GaAl2P2Sb (space group I-4m2) was studied in PBEsol+D3(BJ), where its electron effective mass m* equals 0.35 m_0. Within MS-PBEl, intermetallic TaAlRu3 (space group Cmcm) is found to have a cell volume per atom of 14 Å³/atom.